Computed values

1. N2O on the (101) surface of α-cristobalite SiO2 carrying 4.9 Si–CH3 groups per nm², non-dissociative adsorption, θ = 0.61 nm⁻²: r²SCAN+rVV10 (remark: at best metastable, as a reacted form is lower in r2SCAN+rVV10) shortest nonbonded distance from adsorbate N to surface O 2.99 Å, largest change in N-N bond length on adsorption -0.001 Å, largest change in N-O bond length on adsorption 0.000 Å
2. NF3 on β-Si3N4(0001) with surface coverages of 6.0 OH/nm² and 6.0 NH/nm², non-dissociative adsorption, θ = 0.67 nm⁻²: r²SCAN+rVV10 (remark: the surface is metastable, as it has a lower form) shortest nonbonded distance from adsorbate N to surface O 3.03 Å, largest change in F-N bond length on adsorption -0.002 Å